DFT results

According to HISS, Co on Si's site near the interface of pseudomorphic Si0.75Ge0.25 on Si(001) (2.1 Å into the Si₀.₇₅Ge₀.₂₅ from interface 1, site bonded to 4 Si) (remark: one site in one model; one charge is only metastable; not converged with the cell's size) has an E_t − E_v (+1/0), Si₀.₇₅Ge₀.₂₅ of -0.31 eV.

According to HSE06 hybrid DFT, the hydrogen interstitial (H_i) in the vicinity of the interface between HfO₂/SiO₂ and Si₀.₇₅Ge₀.₂₅(001) coherently strained to silicon (1.3 Å from the upper (001) face of Si₀.₇₅Ge₀.₂₅, interface 1, into amorphous SiO₂, bonded to 1 Si (charge +1) or 1 Si (charge -1)) (remark: one site in one model; a metastable level; its rebonding leaves an atom further out short of a bond; not converged with the cell's size; this method missed its lab check) has an E_t − E_v (+1/0), Si₀.₇₅Ge₀.₂₅ of 0.14 eV, a depth of the (+1/0) level below the Si₀.₇₅Ge₀.₂₅ conduction band minimum of 0.77 eV, a (+1/0) charge transition level above the VBM of amorphous SiO₂ of 4.27 eV, an E_C − E_t (+1/0, a-SiO₂) of 3.21 eV, a (+1/0) charge transition level above the VBM of amorphous HfO₂ of 3.60 eV and an E_C − E_t (+1/0, a-HfO₂) of 1.96 eV.

At the TASK level, an O vacancy near the interface of SiO₂ on Si-strained Si₀.₇₅Ge₀.₂₅(001) (a-SiO₂ side of interface 1, d = 0.4 Å) (remark: one site in one model; one charge is only metastable; the same calculation in HSE06 missed its lab check) shows an E_t − E_v (+2/+1), Si₀.₇₅Ge₀.₂₅ of -0.22 eV, an E_t − E_v (+2/0), Si₀.₇₅Ge₀.₂₅ of -1.77 eV and an E_t − E_v (+1/0), Si₀.₇₅Ge₀.₂₅ of -3.32 eV.